Ba2RuVO6 (P4/mmm) by vdW-DF-cx (remark: doubtful) -> spin polarisation in the vicinity of the Fermi level 3.48 %
Ti2Cr2AlN3 (P63mc), -1.5% equibiaxial strain in (0001) by PBE (remark: doubtful: a reported test of magnetic order or of stability may not show what is said of it) -> spin polarisation in the vicinity of the Fermi level 23.58 %, largest on-site spin moment 2.264 μ_B
Fe3RhN (Pm-3m) by LDA -> spin polarisation in the vicinity of the Fermi level 1.51 %, Hill shear modulus 111.4 GPa, isotropic Young's modulus in the Voigt–Reuss–Hill (VRH) scheme 283.5 GPa, second-order elastic constant C11 359.1 GPa, second-order elastic constant C12 131.5 GPa, second-order elastic constant C44 109.9 GPa
Cr3SnO8 (C2/m), +0.75% equibiaxial strain in (001) by LDA (remark: doubtful: the average over energy may be far from the value at the Fermi level itself, and can even change the other way) -> spin polarisation in the vicinity of the Fermi level 87.22 %
PbNdV2O5 (P4/mmm) by r2SCAN+rVV10 -> spin polarisation in the vicinity of the Fermi level 81.41 %, largest on-site spin moment 2.795 μ_B
MnHgSeTe (P3m1) by PBEsol (remark: not the ground state; doubtful) -> spin polarisation in the vicinity of the Fermi level -27.20 %
BaFe2SnO6 (P4/mmm) by PBE -> spin polarisation in the vicinity of the Fermi level 6.69 %, largest on-site spin moment 2.849 μ_B
KFe2Sb2 (I4/mmm), constrained to the KFe2As2 lattice by PBE -> spin polarisation in the vicinity of the Fermi level -21.50 %, largest on-site spin moment 1.770 μ_B
Ni2RuGe (Fm-3m) by PBE (remark: doubtful) -> spin polarisation in the vicinity of the Fermi level -14.66 %, largest on-site spin moment 0.279 μ_B
Sr2RuSnO6 (P4/mmm), P = 4 GPa by SCAN (remark: not the ground state; doubtful) -> spin polarisation in the vicinity of the Fermi level -96.39 %, largest on-site spin moment 1.393 μ_B
cubic barium ruthenate by PBE -> spin polarisation in the vicinity of the Fermi level -0.37 %
La2MnAlO6 (P4/mmm), P = 4 GPa by r2SCAN (remark: doubtful) -> spin polarisation in the vicinity of the Fermi level 88.91 %
Fe3MnPtNi (P3m1) by LDA (remark: doubtful) -> spin polarisation in the vicinity of the Fermi level 7.91 %
VMoSe5 (Pm), at 2.5 GPa by PBE -> spin polarisation in the vicinity of the Fermi level 14.95 %, largest on-site spin moment 1.041 μ_B
CaCo4O8 (R-3m), +2% axial strain along [0001] at fixed cross-section by PBEsol (remark: doubtful: the average over energy may be far from the value at the Fermi level itself, and can even change the other way) -> spin polarisation in the vicinity of the Fermi level -62.49 %
CrNb2S6, sheet by PBEsol -> spin polarisation in the vicinity of the Fermi level -18.37 %, largest on-site spin moment 2.714 μ_B
VAlO3 (R-3), -1.5% equibiaxial strain in (0001) by LAK -> spin polarisation in the vicinity of the Fermi level 100 %, largest on-site spin moment 1.843 μ_B
MgFeTi4O8 (F-43m) by PBEsol -> spin polarisation in the vicinity of the Fermi level -25.23 %
Fe2Pt3PdNi2 (Pmm2), constrained to the Fe2Co3PdNi2 lattice by PBE -> spin polarisation in the vicinity of the Fermi level -49.98 %, largest on-site spin moment 2.916 μ_B
Cs2NaCoF6 (Fm-3m) by PBE -> spin polarisation in the vicinity of the Fermi level -100 %, largest on-site spin moment 3.009 μ_B
MnFePt6 (Fm-3m) by PBE -> spin polarisation in the vicinity of the Fermi level -5.55 %, Hill shear modulus 83.81 GPa, isotropic Young's modulus in the Voigt–Reuss–Hill (VRH) scheme 223.3 GPa, second-order elastic constant C11 303.1 GPa, second-order elastic constant C12 180.4 GPa, second-order elastic constant C44 103.3 GPa
VSiC2 (P3m1), constrained to the NbSiC2 lattice by PBEsol (remark: doubtful) -> spin polarisation in the vicinity of the Fermi level 16.83 %, largest on-site spin moment 0.576 μ_B
Fe9CoPtPd (Pm), under uniaxial strain of +1.6% in the [001] direction by PBEsol -> spin polarisation in the vicinity of the Fermi level -41.05 %, largest on-site spin moment 2.752 μ_B, strain-induced change in total energy 1.245 meV/atom, tension-positive uniaxial stress 2.126 GPa
NiO (Fm-3m) by WC (remark: not the ground state) -> spin polarisation in the vicinity of the Fermi level 2.73 %